First-principles data

otherwise Cl-passivated Si(001)-(2 × 1) surface, reaction F* + H* → HF(g) (recombinative desorption) at the two atoms of one dimer (Si-F and Si-H), computational cell spanning 2.36 nm^2 by r2SCAN+rVV10 (remark: the saddle may be that of another motion) => F-H distance at the transition state (a bond that the reaction forms) 0.94 Å, Si-H distance at the transition state (a bond that the reaction breaks) 3.28 Å, Si-F distance at the transition state (a bond that the reaction breaks) 2.22 Å, lower bound on the transition state's imaginary frequency 212 cm-1